[PBEsol] Hf2Ti2C3N(11-20) surface (space group R-3m), thickness t = 4.7 Å: density of states N(E) averaged over approximately E_F ± 0.2 eV = 0.428 states/eV per atom
[r2SCAN] InAl5(110) surface (space group P4/mmm), thickness t = 6.3 Å (remark: doubtful): density of states N(E) averaged over approximately E_F ± 0.2 eV = 0.376 states/eV per atom